First-principles data

With r2SCAN on HSE06 geometries, we obtain for Rh on the Ga site in alpha-gallium nitride (charge +1, spin 1/2, about C1 symmetry, nucleus: N with 3 Ga at 1.94 to 1.98 Å and 1 Rh at 2.00 Å, 2.0 Å from the atom with the most spin) (remark: in a test radical the isotropic part was over 25% off the all-electron value) an isotropic hyperfine parameter A_iso of ¹⁴N of 26.4 MHz and a nitrogen-14 anisotropic hyperfine parameter (A∥ − a)/2 of 8.88 MHz.

Calculations on a B–N defect pair (B_{Al}–N_{i}) in wurtzite aluminum nitride (charge +1, spin 1, about Cs symmetry, nucleus: N with 1 N at 1.27 Å and 2 Al at 1.89 Å, part of the defect, 1.27 Å from the atom with the most spin) with r2SCAN on HSE06 geometries (remark: the ground state is unsure; in a test radical the isotropic part was over 25% off the all-electron value) yield an isotropic hyperfine parameter A_iso of ¹⁴N of 18.8 MHz and a nitrogen-14 anisotropic hyperfine parameter (A∥ − a)/2 of 11.5 MHz.

Calculations on Be on B's site next to interstitial H in BN (space group F-43m) (charge -1, spin 1/2, about C3v symmetry, nucleus: N with 3 B at 1.52 Å and 1 Be at 1.64 Å, 3.13 Å from the atom with the most spin) with PBEsol on HSE06 geometries (remark: this charge is never the stable one) yield an isotropic hyperfine parameter A_iso of ¹⁴N of 10.5 MHz, a nitrogen-14 anisotropic hyperfine parameter (A∥ − a)/2 of 0.62 MHz, a quadrupolar coupling constant C_Q for nitrogen-14 of -1.93 MHz and a Voronoi spin population of the atom of 0.012 electrons.

Calculations on an Al–Al defect pair (Al_{Si}–Al_{Si}) in sinoite (disilicon dinitride oxide) (charge +1, spin 3/2, about C1 symmetry, nucleus: N with 2 Si at 1.77 to 1.78 Å and 1 Al at 1.89 Å, 2.91 Å from the atom with the most spin) with HSE06 yield an isotropic hyperfine parameter A_iso of ¹⁴N of 7.69 MHz, a nitrogen-14 anisotropic hyperfine parameter (A∥ − a)/2 of 11.8 MHz, a quadrupolar coupling constant C_Q for nitrogen-14 of 4.52 MHz, an asymmetry parameter of the electric-field-gradient (EFG) tensor of 0.33, a Voronoi spin population of the atom of 0.751 electrons and a site-projected net spin of s character (PAW sphere) of 0.018 electrons.

With DD-PBE0 on HSE06 geometries, we obtain for Re on the Si site in beta-silicon nitride (charge 0, spin 1/2, about Cs symmetry, nucleus: N with 2 Si at 1.69 to 1.71 Å and 1 Re at 1.92 Å, 1.92 Å from the atom with the most spin, mean of 2 alike) an isotropic hyperfine parameter A_iso of ¹⁴N of 0.18 MHz, a nitrogen-14 anisotropic hyperfine parameter (A∥ − a)/2 of 5.03 MHz, a quadrupolar coupling constant C_Q for nitrogen-14 of -1.45 MHz and a Voronoi spin population of the atom of 0.094 electrons.

Calculations on a Ca–N defect pair (Ca_{Hf}–N_{O}) in baddeleyite-type hafnium oxide (charge +2, spin 1/2, on the O site with 3 Hf at a mean 2.08 Å, about C1 symmetry, nucleus: N with 2 O at 1.35 to 1.36 Å, 2 Hf at 2.38 to 2.60 Å and 1 Ca at 2.49 Å, part of the defect and with the most spin) with HSE06 yield an isotropic hyperfine parameter A_iso of ¹⁴N of 40.4 MHz, a nitrogen-14 anisotropic hyperfine parameter (A∥ − a)/2 of 38.8 MHz, a quadrupolar coupling constant C_Q for nitrogen-14 of 4.98 MHz, an asymmetry parameter of the electric-field-gradient (EFG) tensor of 0.29, a Voronoi spin population of the atom of 0.627 electrons and a site-projected net spin of s character (PAW sphere) of 0.022 electrons.

Calculations on a N–vacancy defect pair (N_{O}–v_{Y}) in C-type yttrium oxide (charge +1, spin 1/2, on the Y site with 6 O at a mean 2.28 Å, about C1 symmetry, nucleus: N with 2 O at 1.36 Å and 2 Y at 2.87 to 2.94 Å, part of the defect and with the most spin) with PBEsol on HSE06 geometries yield an isotropic hyperfine parameter A_iso of ¹⁴N of 26.4 MHz, a nitrogen-14 anisotropic hyperfine parameter (A∥ − a)/2 of 34.0 MHz, a quadrupolar coupling constant C_Q for nitrogen-14 of 4.82 MHz and a Voronoi spin population of the atom of 0.582 electrons.

Calculations on a N–S defect pair (N_{As}–S_{As}) in zinc-blende gallium arsenide (space group F-43m) (charge 0, spin 1/2, about Cs symmetry, nucleus: N with 4 Ga at 2.04 to 2.08 Å, part of the defect, 2.08 Å from the atom with the most spin) with HSE06 (remark: this charge is never the stable one; probably depends on the cell's size) yield an isotropic hyperfine parameter A_iso of ¹⁴N of 120 MHz, a nitrogen-14 anisotropic hyperfine parameter (A∥ − a)/2 of 2.13 MHz, a quadrupolar coupling constant C_Q for nitrogen-14 of -0.32 MHz, an asymmetry parameter of the electric-field-gradient (EFG) tensor of 0.03, a Voronoi spin population of the atom of 0.093 electrons and a site-projected net spin of s character (PAW sphere) of 0.037 electrons.

Calculations on a N–Sc defect pair (N_{O}–Sc_{Hf}) in ordered Hf0.5Zr0.5O2 (space group Pc) (polar orthorhombic phase, Hf and Zr in alternate (001) planes, charge +3, spin 1/2, on the O site with 2 Hf and 1 Zr at a mean 2.11 Å, about C1 symmetry, nucleus: N with 2 O at 1.34 to 1.35 Å, 1 Sc at 2.29 Å and 1 Hf at 2.30 Å, part of the defect and with the most spin) with DD-PBE0 on HSE06 geometries yield an isotropic hyperfine parameter A_iso of ¹⁴N of 29.9 MHz, a nitrogen-14 anisotropic hyperfine parameter (A∥ − a)/2 of 34.5 MHz, a quadrupolar coupling constant C_Q for nitrogen-14 of 4.62 MHz and a Voronoi spin population of the atom of 0.562 electrons.